Task: estimate the rev-vdW-DF2 result for CH₂ on Ru(0001) with 2.9 TMM nm⁻² preadsorbed (1.02 nm² cell, tmm: trimethylenemethane).
Answer: d(C_ads–Ru_surf), shortest 2.02 angstrom, d(H_ads–Ru_surf), shortest 1.81 angstrom and longest C-H bond length in the adsorbate 1.20 angstrom

Task: estimate the DFT-r2SCAN result for Zn₂SnO₄ (P₄₁₂₂) with Ga replacing 6.25% of the Zn atoms, i.e. 1.5×10²¹ Ga atoms per cm³ (periodically repeated neutral dopants, site with 6 O neighbors and point symmetry 2, r2SCAN lattice constants of the pristine host, no SOC) (remark: not checked against measurements; another form is close in energy, and other methods may prefer it).
Answer: number of free electrons per dopant atom 1

Task: estimate the DD-PBE0 on HSE06 geometries result for the point defect Rh(Al) in corundum (alumina) (charge +2, spin 1, about C1 symmetry, nucleus: O with 4 Al at 1.85 to 2.02 Å, 3.48 Å from the atom with the most spin, mean of 2 alike).
Answer: ¹⁷O A_iso -1.82 MHz, anisotropic ¹⁷O hyperfine coupling constant b (A∥ = a + 2b) -1.73 MHz, nuclear quadrupole coupling constant of ¹⁷O 2.17 MHz and Voronoi atomic spin population ρ 0.016 electrons

Q: What does r²SCAN+rVV10 give for antipolar orthorhombic (Pbca) Hf0.25Zr0.75O2 with Al on 12.5% of the cation sites and compensating vacancies on 3.12% of the O sites (stress-free, one quasi-random Zr21Hf7Al4O62 cell)?
A: The average Bader charge of Al is 2.59 e, the average Bader charge of Zr is 2.68 e, the average Bader charge of Hf is 2.72 e and the average Bader charge of O is -1.38 e.

Task: estimate the LC-ωPBE-D3(BJ)/SMD//B3LYP-D4 result for the aqueous cleavage of the Si-N bond of Si(SiH3)3-NHSiH3 (a cluster model of silicon-rich nitride) by F⁻ (3 further explicit waters, etchant at 1 mol/L, associative path) (remark: this method missed its lab check).
Answer: G_rel of the reactant complex (RC) at 25 °C, with the infinitely separated reactants set to zero 35.7 kJ mol⁻¹, relative Gibbs energy of TS1 (Si-F formation, 25 °C, separated reactants taken as zero) 64.0 kJ mol⁻¹, Gibbs free energy of the first intermediate (adduct) relative to the separated reactants at 25 °C 53.2 kJ mol⁻¹, G(TS2) − G(separated reactants) for H transfer at 25 °C 75.9 kJ mol⁻¹ and free energy of intermediate 2 (an adduct) with respect to the isolated reactants at 25 °C 74.2 kJ mol⁻¹

Q: What does DFT-r2SCAN give for Sn on Ga's site near the interface of amorphous SiO₂ on amorphous InGaZnO₄ (model 2) (4.8 Å into the amorphous InGaZnO4 from interface 1, at a site bonded to 5 O, Fermi level at the VBM of amorphous InGaZnO4, against grey Sn and α-Ga) (remark: one site in one model; not checked against measurements)?
A: The defect formation energy in charge state +1 is -0.47 eV.

Q: What does DFT-r2SCAN give for the (111) face of gallium arsenide (GaAs) [F4̄3m] (As atom 1.26 Å beneath the outermost atom on one side of a stepped slab, thickness 19.6 Å, in-plane cell 8.02 Å × 8.02 Å, cell angle 60°) (remark: may depend on the slab's thickness)?
A: The QTAIM atomic charge is -0.74 e and the d_min(As-Ga) is 2.484 angstrom.

Task: estimate the r²SCAN on HSE06 geometries result for the N(O)-N(O) associate in baddeleyite (zirconia) (charge -1, spin 1/2, on the O site with 4 Zr at a mean 2.21 Å and the O site with 4 Zr at a mean 2.21 Å, about Ci symmetry, nucleus: Zr with 6 O at 2.07 to 2.27 Å and 1 N at 2.27 Å, 2.27 Å from the atom with the most spin, mean of 2 alike) (remark: this charge is never the stable one; the isotropic part lacks core polarization; in a test radical the isotropic part was over 25% off the all-electron value).
Answer: b(⁹¹Zr) (axial hf coupling, A∥ = a + 2b) -3.18 MHz

Q: What does r²SCAN+rVV10 give for the band of the symmetric Si-C stretch of CH3 bonded to Si (mixed with the bend of SiH bonded to three Si; one mode per cell) at the reacting site after the step Si-H* + SiMe3Cl → Si-SiMe3* + HCl on H-passivated Si(100)-2×1 surface made up of H–Si–Si–H dimers (simulation cell of 1.2 nm²) (remark: not checked against measurements; the product may have lower forms)?
A: The infrared intensity per cell for polarization perpendicular to the surface is 4.7 km/mol.

Q: What does HSE06-D3(BJ) on r²SCAN+rVV10 geometries give for a single carbon atom on a pristine suspended single-layer 1H-WS₂ membrane (at the maximum of the minimum-energy path through the sheet) (remark: the top is a crossing of two spin states, not a saddle)?
A: The magnitude of the largest atomic moment opposing the main one, in its PAW sphere is 0.18 μ_B, the magnitude of the largest atomic moment in its PAW sphere is 0.18 μ_B and the calculated band gap at Γ for a periodic sheet of 81 atoms is 0.94 eV.

Task: estimate the DD-RSH-CAM result for Ag on Hf's site in HfO2 [P42/nmc].
Answer: nearest-neighbor Ag-O distance (charge state +1) 1.91 angstrom, Δr(Ag) from the lattice site, q = +1 0.26 angstrom, nearest-neighbor Ag-O distance (charge state -2) 2.10 angstrom, Δr(Ag) from the lattice site, q = -2 0.16 angstrom, nearest-neighbor Ag-O distance (charge state -3) 2.39 angstrom and Δr(Ag) from the lattice site, q = -3 0.00 angstrom

Q: What does optB88-vdW//rev-vdW-DF2 give for CH₃NC(CH₃)NCH₂(ads) → CH₃NC(CH₃)NCH(ads) + H(ads) on RuAl(110) with mixed Al/Ru termination (remark: not checked against measurements)?
A: The reaction energy for separately adsorbed reactants and products is -0.51 eV.

Q: What does r²SCAN-D4/SMD//B3LYP-D4 give for H₃PO₄ attack on a GaCl₂(H₂O)-SbH₂ cluster representing GaSb with Ga–Sb bond rupture in aqueous medium (explicit solvation by 3 further H2O, 1 mol dm⁻³ etchant, mechanism in which the metal first coordinates the new ligand) (remark: this method missed its lab check; the change with temperature is unreliable; the metal has fewer neighbors than in many solids, so may react far more easily than its film; the metal may hold too few waters; ωB97M-V's barriers on metals are below measured ones)?
A: The log₁₀(k_TST/s⁻¹) per bond (80 °C, [etchant] = 1 M) is 1.1 and the log₁₀(k_TST/s⁻¹) per bond (160 °C, [etchant] = 1 M) is 2.7.

Task: estimate the DFT-r2SCAN result for interstitial O near the interface of amorphous Al2O3 on amorphous InGaZnO4 (1.5 Å into the amorphous InGaZnO4 from interface 2, bonded to 1 In + 2 O at charge +2, bonded to 1 Al + 1 Ga + 1 In + 1 Zn at charge -2) (remark: one site in one model; the glass itself may hold the carrier; includes a wider rearrangement of the stack; not converged with the cell's size; its depth differs with its charge; the same calculation in HSE06 missed its lab check).
Answer: Fermi level above the amorphous InGaZnO₄ VBM at which charge states +1 and -2 have equal formation energy 0.65 eV

Task: estimate the ωB97X-D3(BJ) result for the gas-phase abstraction Ti(CH3)2Cp2 + O → Ti(CH2)(CH3)Cp2 + OH.
Answer: entropy of reaction at 298 K and 1 bar 30.6 J/(mol K) and reaction zero-point energy change ΔE_ZPE -11.9 kJ mol⁻¹

Q: What does LAK on r²SCAN geometries give for an O atom (bonded to 1 In and 2 Ga; 3.93 Å from the defect) at interstitial H (charge -1; as H on metal; nearest metals In at 1.8 Å, In at 2.0 Å, Ga at 2.7 Å, Ga at 2.9 Å and Ga at 3.0 Å) in amorphous In-Ga mixed oxide with a molar In-to-Ga ratio of 1:2 (remark: such values missed their lab check; a learned potential made the glass; usually not the lowest form at this charge)?
A: The ¹⁷O quadrupole coupling constant (C_Q) is -5.00 MHz.

Task: estimate the ωB97M-V//ωB97X-D3(BJ) result for the gas-phase dissociation CrCp(CO)(NO) → CrCp(CO) + NO (remark: not checked against measurements; spin-contaminated).
Answer: 0 K bond dissociation energy 1.76 eV

Task: estimate the transition-state theory on PBEsol with r²SCAN+rVV10's prefactor result for a lone iridium adatom at a B step on Ir(111) whose edge has antimony in every second site (remark: the same calculation in r2SCAN+rVV10 missed its lab check on barriers; the adatom is metastable, as it's lower once it enters or rearranges the surface; the added element's arrangement is assumed).
Answer: hop-over (roll-over) step-descent rate per path at 25 °C 1.9e-07 s⁻¹

Task: estimate the DFT-r2SCAN result for Sb at the coincidence boundary between Mo (110) and TiN (001) (one impurity atom per 0.84 nm², near-coincidence match of 12:10 surface cells, in-plane rotation 26.2°, misfit accommodated by straining TiN -1.9% and -4.1%) (remark: not checked against measurements; an idealized interface, with no sites tried inside the TiN).
Answer: segregation energy at the preferred site with respect to the substitutional position in bulk Mo (negative = exothermic) -0.80 eV

Q: What does DFT-r2SCAN give for niobium diffusion by exchange with a vacancy in pentatitanium trisilicide (Ti₅Si₃) [P6₃/mcm] (occupying the Ti lattice site, associated with a missing Ti atom) (remark: not checked against measurements)?
A: The impurity–vacancy binding energy (positive if attractive) is 0.04 eV.

Q: What does LAK on r²SCAN geometries give for an O atom (bonded to 3 In; 3.38 Å from the defect) at an O vacancy (charge 0; the missing O was bonded to 4 In; nearest metals In at 1.4 Å, In at 2.0 Å, In at 2.4 Å, In at 2.8 Å and Zn at 3.7 Å) in amorphous In-Zn mixed oxide with a molar In-to-Zn ratio of 2:1 (remark: such values missed their lab check; a learned potential made the glass)?
A: The ¹⁷O quadrupole coupling constant (C_Q) is 4.55 MHz.

Task: estimate the DFT-r2SCAN result for the Ti(Ga)-Be(Ga) associate in beta-gallium oxide (most stable configuration of each charge state) (remark: its two charges lie on unlike sites or axes; one charge would lose its carrier to a band; not checked against measurements).
Answer: acceptor ionization energy (0/−) 3.51 eV, pressure coefficient of ε(0/-1) − EV 18 meV/GPa and pressure coefficient of the (0/-1) transition level relative to the conduction band, as depth below the CBM 27 meV/GPa

Task: estimate the RPBE//rev-vdW-DF2 result for the reaction Rh(acac)(cod)* → Rh(cyclo[CH2CH2CHCHCH2CHCHCH])(acac)* + H* on Rh(111) precovered with 5.1 O per nm² (1.57 nm² cell, acac: acetylacetonate, cod: 1,5-cyclooctadiene) (remark: any barrier to entering the layer is left out).
Answer: TS energy vs. gas-phase reactant 2.94 eV

Task: estimate the DD-PBE0 on HSE06 geometries result for the Ti(Si)-C(Si) associate in beta-silicon nitride (charge -3, spin 1/2, about C1 symmetry, nucleus: Si with 4 N at 1.67 to 1.76 Å, 3.32 Å from the atom with the most spin) (remark: the isotropic part lacks core polarization).
Answer: ²⁹Si a_iso -22.5 MHz and anisotropic part b of the silicon-29 hyperfine interaction (where A∥ = a + 2b) -1.42 MHz

Q: What does DFT-r2SCAN give for yttrium diffusion by exchange with a vacancy in tantalum hemicarbide (Ta₂C) [P3̄m1] (occupying the Ta lattice site, associated with a missing Ta atom) (remark: this method missed its lab check)?
A: The activation energy for diffusion with a frozen-in vacancy concentration is 3.15 eV.

Task: estimate the HISS result for the V(Ga)-Ca(Ga) associate in wurtzite gallium nitride [P6₃mc] (total magnetization (μB): 2 for q = +2, 1 for q = +1) (remark: the same atoms are lower as another defect; this method missed its lab check).
Answer: trap level Et − Ev (2+/+) 0.89 eV and trap depth Ec − Et (2+/+) 3.16 eV

Task: estimate the harmonic transition-state theory on rev-vdW-DF2 result for the reaction ZrCpCl3* + Si* → ZrCpCl2* + SiCl* on Si-terminated ZrSi2(021) (axes c < a < b) (remark: this method missed its lab check on barriers).
Answer: log10 of the forward rate coefficient in s⁻¹ per surface site at 200 °C, for unit coverages of the reactants 6.5, log10 of the forward rate coefficient in s⁻¹ per surface site at 300 °C, for unit coverages of the reactants 7.5, log10 of the forward rate coefficient in s⁻¹ per surface site at 400 °C, for unit coverages of the reactants 8.2 and log10 of the reverse reaction rate per site in s⁻¹ at unit coverages and 300 °C 2.1

Task: estimate the DFT-r2SCAN result for Br bound to a monovacancy in tantalum (Ta) [Im3̄m] (Br in 11-fold Ta coordination) (remark: rough, from a coarse k-mesh).
Answer: trace of the relaxation volume tensor 2.7 Å^3

Q: What does DFT-HSE06 give for Nb on Al's site in InAl3P4 [P-43m] (an ordered alloy)?
A: The ZPL of the conduction-band-to-defect transition (initial charge state +1) is 1.38 eV, the relaxation energy E_rel (electron capture, initial charge +1) is 0.17 eV, the mean phonon energy ħω for electron capture at q = +1 is 41 meV, the Huang–Rhys factor (lower bound) for electron capture in the +1 charge state is 4.3, the classical barrier for nonradiative electron capture in the +1 charge state is 2.08 eV and the PL peak position for radiative electron capture by the +1 charge state is 1.20 eV.

Q: What does HSE06-D3//r²SCAN+rVV10 give for CF₃ on hydroxylated anatase TiO₂(001) with 4.7 terminal OH per nm² (molecular adsorption, coverage 0.78 nm⁻²) (remark: not checked against measurements; the program warned about an electronic state; a self-trapped state could be lower; the gap nearly closes, so it's sensitive to the cell and method; the real surface's reconstruction is left out; at best metastable, as a reacted form is lower in r2SCAN+rVV10; a bond of the surface opens)?
A: The electronic adsorption energy ΔE_ads, exothermic negative is -1.90 eV.

Task: estimate the DFT-r2SCAN result for one impact of a neutral 25 eV Ar atom on cristobalite (α) SiO₂(101) holding 4.9 OCH₃ per nm² (normal incidence, aimed 0.1 Å from the highest Si atom, on a line passing 1.24 Å from H 1.9 Å above the top and 1.33 Å from C 0.8 Å above the top, slab at 0 K) (remark: not checked against measurements; one trajectory, not a mean).
Answer: E_final − E_initial (relaxed slab + outgoing species at rest vs. untouched slab + free projectile) 0.29 eV

Q: What does optB86b-vdW give for a 5-layer stack of BN in Ab Ca Bc Ca Ac stacking (sites labeled bottom to top, uppercase for anions and lowercase for cations) (remark: not checked against measurements; this method probably binds layers somewhat too strongly)?
A: The interlayer binding energy per interface is 25.49 meV Å⁻².